Calculated properties

F8 Mg1 Zn3 (Cm) | DFT (r2SCAN) | electron density-of-states effective mass: 0.53 mₑ | effective DOS Nc (T = 300 K): 9.6e+18 per cm³ | energy distance from the lowest conduction band to the next: 3.04 eV | effective hole mass: 4.1 mₑ | mdh*: 7.5 mₑ | 300 K effective density of valence-band states NV: 5.1e+20 per cm³
La3Ir3Sb4 (I-43d) | DFT (r2SCAN) | average atomic basin volume of lanthanum from Bader analysis: 21.3 Å^3 | average atomic basin volume of iridium from Bader analysis: 24.6 Å^3 | average atomic basin volume of antimony from Bader analysis: 27.6 Å^3
As1 Ni1 Zr1 (P6_3/mmc) | DFT (r2SCAN) | interband part of Im ε(ω) at a photon energy of 0.5 eV: 40 | interband part of Im ε(ω) at a photon energy of 0.75 eV: 57 | interband part of Im ε(ω) at a photon energy of 1 eV: 36 | interband part of Im ε(ω) at a photon energy of 1.25 eV: 26 | interband part of Im ε(ω) at a photon energy of 1.5 eV: 20 | interband part of Im ε(ω) at a photon energy of 2 eV: 23
B2 Nb1 (I4_1/amd) | DFT (r2SCAN) | R(450 nm): 62 % | R(550 nm): 79 % | R(633 nm): 81 % | R(650 nm): 81 %
N6 Np1 Sr2 U1 (C2/m) | DFT (r2SCAN) | bulk resistivity times mean free path along the axis where the product is largest: 31.3 ×10⁻¹⁶ Ω m²
Li2NiP2S6 (P312) | DFT (r2SCAN) | average electron effective mass: 17.00 mₑ
Ba1 F6 Mn1 (R-3) | r2SCAN+U | 300 K effective density of valence-band states NV: 6.3e+20 per cm³ | energy separation to the next valence band of the same spin: 0.04 eV | absolute VBM↑–VBM↓ separation: 0.27 eV
LiCmMo2O8 (I-4) | DFT (r2SCAN) | Cm-site μ_spin magnitude (incl. SO coupling): 6.30 Bohr magnetons
KLiMnBr6 (P312) | r2SCAN+U+rVV10 | calculated Eg: 0.7 eV
As8 Au1 Ni3 (R-3) | DFT (r2SCAN) | lightness (L*): 82 | a* value: 0.00 | colour coordinate b*: -2 | chroma (C*ab): 2
Cu1 Ta1 Zn2 (P4mm) | DFT (r2SCAN) | calculated Eg: 0.0 eV
Co1 Nb5 (Cmmm) | DFT (r2SCAN) | interband part of Im ε(ω) at a photon energy of 0.5 eV: 114 | interband part of Im ε(ω) at a photon energy of 0.75 eV: 65 | interband part of Im ε(ω) at a photon energy of 1 eV: 50 | interband part of Im ε(ω) at a photon energy of 1.25 eV: 39 | interband part of Im ε(ω) at a photon energy of 1.5 eV: 35 | interband part of Im ε(ω) at a photon energy of 2 eV: 29